DFT results

| crystal | space group | case | method | remark | result |
|---|---|---|---|---|---|
| tetragonal rutile tin(IV) oxide | - | Sn vacancy adjacent to Nb substituting for Sn, minimum-energy geometry along the jump path | HSE06 hybrid DFT | not checked against measurements | minimum principal component of the elastic dipole tensor, charge state -3, Fermi level at the valence band maximum (positive for expansion) 5.4 eV; middle eigenvalue of the elastic dipole tensor, charge state -3, E_F at the valence band maximum (positive for lattice expansion) 10.9 eV; largest principal elastic dipole component, q = -3, Fermi level referenced to and set at the VBM (positive sign for lattice dilation) 11.9 eV |
| theta-aluminum(III) oxide | - | interstitial H adjacent to N substituting for O, lowest-energy configuration for each charge state | r2SCAN meta-GGA | not checked against measurements | minimum principal component of the elastic dipole tensor for q = 0 (positive = expansive) 2.6 eV; intermediate principal elastic dipole component, charge 0 (sign convention: positive = expansive) 4.2 eV; elastic dipole tensor, max. principal value (q = 0, > 0 for expansion) 7.0 eV |
| monoclinic hafnium(IV) oxide | P2_1/c, no. 14 | Y substituting for Hf adjacent to Nb substituting for Hf, lowest-energy configuration for each charge state | DD-r2SCAN | the supercell may bias an open shell's anisotropy; not checked against measurements | minimum principal component of the elastic dipole tensor, charge state -1, Fermi level at the valence band maximum (positive for expansion) 5.2 eV; middle eigenvalue of the elastic dipole tensor, charge state -1, E_F at the valence band maximum (positive for lattice expansion) 7.1 eV; largest principal elastic dipole component, q = -1, Fermi level referenced to and set at the VBM (positive sign for lattice dilation) 11.2 eV |
| monoclinic ZrO2 | P21/c | Ti on Zr's site next to interstitial O, in its lowest form at each charge | r2SCAN meta-GGA | not checked against measurements | minimum principal component of the elastic dipole tensor for q = 0 (positive = expansive) -9.5 eV; intermediate principal elastic dipole component, charge 0 (sign convention: positive = expansive) 3.1 eV; elastic dipole tensor, max. principal value (q = 0, > 0 for expansion) 8.1 eV |
| hafnium(IV) silicate | I4_1/amd, no. 141 | interstitial Br, minimum-energy geometry along the jump path | HSE06 hybrid DFT | a rival form or path lies close; not checked against measurements | minimum principal component of the elastic dipole tensor, charge state +1, Fermi level at the valence band maximum (positive for expansion) 9.8 eV; middle eigenvalue of the elastic dipole tensor, charge state +1, E_F at the valence band maximum (positive for lattice expansion) 25.6 eV; largest principal elastic dipole component, q = +1, Fermi level referenced to and set at the VBM (positive sign for lattice dilation) 27.9 eV |
| 4H-carborundum | - | O substituting for C adjacent to Be substituting for Si, lowest-energy configuration for each charge state | HSE06 hybrid DFT | not checked against measurements | minimum principal component of the elastic dipole tensor for q = 0 (positive = expansive) -7.3 eV; intermediate principal elastic dipole component, charge 0 (sign convention: positive = expansive) -6.3 eV; elastic dipole tensor, max. principal value (q = 0, > 0 for expansion) 2.1 eV |
| cuprite (red copper oxide) | - | O vacancy adjacent to Zn substituting for Cu, lowest-energy configuration for each charge state | HSE06 hybrid DFT | not checked against measurements | minimum principal component of the elastic dipole tensor, charge state -1, Fermi level at the valence band maximum (positive for expansion) -9.2 eV; middle eigenvalue of the elastic dipole tensor, charge state -1, E_F at the valence band maximum (positive for lattice expansion) -8.6 eV; largest principal elastic dipole component, q = -1, Fermi level referenced to and set at the VBM (positive sign for lattice dilation) -6.6 eV |
| β-gallium sesquioxide | C2/m, no. 12 | Zn substituting for Ga adjacent to Sn substituting for Ga, lowest-energy configuration for each charge state | HSEsol | the supercell may bias an open shell's anisotropy; not checked against measurements | minimum principal component of the elastic dipole tensor, charge state +1, Fermi level at the valence band maximum (positive for expansion) 9.3 eV; middle eigenvalue of the elastic dipole tensor, charge state +1, E_F at the valence band maximum (positive for lattice expansion) 11.7 eV; largest principal elastic dipole component, q = +1, Fermi level referenced to and set at the VBM (positive sign for lattice dilation) 12.7 eV |